Computed values

DFT-r2SCAN predicts that SnSi7 (tin silicide) (I-42m) (constrained to the GeSi7 lattice) has a bulk elastic modulus of 112 GPa.
r²SCAN+rVV10 predicts that Ge2SSe (R-3m) has a bulk elastic modulus of 68 GPa.
AM05 predicts that rutile SnO2 (P4_2/mnm) has a bulk elastic modulus of 180 GPa. When it is measured, the bulk modulus is 218 GPa (cassiterite, isothermal).
PET-OMAD-S+D3(BJ) (machine-learned potential) predicts that Cs2HgTe (cesium mercury telluride) (Fm-3m) has a bulk elastic modulus of 18 GPa.